| Compound | System | Theory | Remark | Result |
|---|---|---|---|---|
| oxygen atom transfer between MoO2I2 and CO to give MoOI2 and CO2 in the gas phase | - | transition-state theory with Eckart tunneling on PW6B95-D3(BJ)//ωB97X-D3(BJ) | the same calculation in ωB97M-V missed its lab check on rates; needs a change of spin, so may be far slower | log10(k∞/cm³ molecule⁻¹ s⁻¹) at 100 °C on the singlet surface -29.3; log10(k∞/cm³ molecule⁻¹ s⁻¹) at 200 °C on the singlet surface -26.0; log10(k∞/cm³ molecule⁻¹ s⁻¹) at 300 °C on the singlet surface -23.9; log10(k∞/cm³ molecule⁻¹ s⁻¹) at 400 °C on the singlet surface -22.3 |
| gas-phase reaction CoCp2 + Si(OH)4 → Co(OSi(OH)3)Cp + CpH | second reactant: a molecular model of a silanol, in a model with no Si-H; surface modeled: silica | transition-state theory with Eckart tunneling on r2SCAN-D4//ωB97X-D3(BJ) | not checked against measurements; needs a change of spin, so may be far slower | log10 k at 100 °C (quartet path, high-pressure limit, k in cm³ molecule⁻¹ s⁻¹) -24.9; log10 k at 200 °C (quartet path, high-pressure limit, k in cm³ molecule⁻¹ s⁻¹) -22.6; log10 k at 300 °C (quartet path, high-pressure limit, k in cm³ molecule⁻¹ s⁻¹) -21.1; log10 k at 400 °C (quartet path, high-pressure limit, k in cm³ molecule⁻¹ s⁻¹) -20.0 |
| oxidative addition reaction Co(CO)2(NO) + CH3OH → CoH(CH3O)(CO)2(NO) in the gas phase | - | transition-state theory with Eckart tunneling on PW6B95-D3(BJ)//ωB97X-D3(BJ) | the same calculation in ωB97M-V missed its lab check on rates; spin-contaminated; may be far slower at low pressure | log10 rate constant (cm3 molecule-1 s-1, 100 °C, high-P limit) -34.5; log10 rate constant (cm3 molecule-1 s-1, 200 °C, high-P limit) -30.3; log10 rate constant (cm3 molecule-1 s-1, 300 °C, high-P limit) -27.5; log10 rate constant (cm3 molecule-1 s-1, 400 °C, high-P limit) -25.5 |
| gas-phase ligand exchange Ti(N(CH3)2)3Cp + AlH3 → TiH(N(CH3)2)2Cp + AlH2(N(CH3)2) | - | transition-state theory with Eckart tunneling on PW6B95-D3(BJ)//ωB97X-D3(BJ) | not checked against measurements; in ωB97M-V at 300 °C it's limited by collisions, so only an upper bound; part of the path wasn't followed, so the barrier may be higher; overstated, as the saddle lies below the reactants | log10 rate constant (cm3 molecule-1 s-1, 100 °C, high-P limit) -9.4; log10 rate constant (cm3 molecule-1 s-1, 200 °C, high-P limit) -9.3; log10 rate constant (cm3 molecule-1 s-1, 300 °C, high-P limit) -9.3; log10 rate constant (cm3 molecule-1 s-1, 400 °C, high-P limit) -9.2 |